Simulation summary

Crystal & Case & Functional & Remark & Quadrupole coupling eQVzz/h of ⁵³Cr [MHz] \\
\hline
baddeleyite-type HfO$_2$ & Cr$_\text{Hf}$ defect, charge -2, spin 2, about C1 symmetry, nucleus: Cr with 4 O at 1.98 to 2.13 Å, part of the defect and with the most spin & PBEsol on HSE06 geometries & not checked against measurements & -9.13 \\
diamond cubic Si & (B$_\text{Si}$–Cr$_\text{i}$) defect complex, charge +1, spin 2, about Cs symmetry, nucleus: Cr with 1 B at 2.23 Å and 9 Si at 2.47 to 2.82 Å, part of the defect and with the most spin & PBEsol on HSE06 geometries & not checked against measurements & -8.69 \\